Q: What does PBEsol ΔSCF on r²SCAN+rVV10 geometries give for a surface Ru atom (bonded to H, 6 Al and 4 Ru, and to Si of the adsorbate; 0.1 Å above the adsorbate-free surface's top heavy atom; one of 2 alike) beside reacted SiH3 (split into SiH (on Ru) and 2 × H (on Ru)) on clean RuAl(110) (1.00 nm⁻² coverage) (remark: its lab check passed, but had no case like this; its calibration, in a metal, may not carry over; other products may be lower)?
A: The Ru 3d5/2 core-level binding energy relative to E_F (calibrated against one experimental peak) is 279.02 eV.

Task: estimate the PBEsol ΔSCF on r²SCAN+rVV10 geometries result for a surface Ru atom (bonded to 2 H and 9 Ru, and to 2 C of the adsorbate; 0.2 Å above the adsorbate-free surface's top heavy atom) beside reacted C2H2 (turned into C2H3 (with H from the slab, on Ru)) on Ru(0001) with 1 ML of H in fcc sites (0.99 nm⁻² coverage) (remark: other products may be lower).
Answer: Ru 3d5/2 core-level binding energy relative to E_F (calibrated against one experimental peak) 279.97 eV and Ru 3d5/2 binding energy shift relative to the substrate peak -0.02 eV

Q: What does PBEsol ΔSCF on r²SCAN+rVV10 geometries give for a surface Ru atom (bonded to 5 O; 1.4 Å below the surface's top heavy atom; one of 6 alike) of clean RuO2(110) (remark: its calibration, in a metal, may not carry over)?
A: The Ru 3d5/2 core-level binding energy relative to E_F (calibrated against one experimental peak) is 280.47 eV.

Q: What does PBEsol ΔSCF on r²SCAN+rVV10 geometries give for a Ru atom (in C8H10O2Ru; bonded to 6 C, and to Pt of the surface) of the adsorbed product of the step Ru(dmbd)(CO)3 → Ru(dmbd)(CO)2* + CO* (dmbd = 2,3-dimethylbutadiene) on clean Pt(111) (0.94 nm⁻² coverage) (remark: its lab check passed, but had no case like this; the program warned about the relaxation's electronic state; its calibration, in a metal, may not carry over; the product may have lower forms; less sure for a transition metal in a compound)?
A: The Ru 3d5/2 core-level binding energy relative to E_F (calibrated against one experimental peak) is 280.15 eV.